DFT results

Task: estimate the PET-OMAD-S+D3(BJ) (machine-learned potential) result for trigonal ScKSe2 (P3m1).
Answer: formation enthalpy -1.54 eV/atom

Q: What does PET-OMat-S (machine-learned potential) give for NbRh2Co (Ama2)?
A: The formation enthalpy is -0.37 eV/atom.

Task: estimate the PBEsol result for Ga3Sn2 (R-3m).
Answer: formation enthalpy 0.05 eV/atom

Task: estimate the SevenNet-0 (machine-learned potential) result for tetragonal NaBrF (I4/mmm).
Answer: formation enthalpy -1.76 eV/atom

Task: estimate the MACE-MPA-0 (machine-learned potential) result for hexagonal PdNiPt8La2 (P6_3/mmc).
Answer: formation enthalpy -0.71 eV/atom

Q: What does PBEsol give for cubic Pb2ScNbO6 (Fm-3m)?
A: The formation enthalpy is -2.34 eV/atom.

Task: estimate the optB88-vdW result for Mn2FePtNi2 (P4mm) (remark: doubtful: it includes the strain energy of another functional's geometry).
Answer: formation enthalpy -0.07 eV/atom

Task: estimate the SOGGA result for tetragonal Bi2SmO4Cl (P4/mmm).
Answer: formation enthalpy -1.96 eV/atom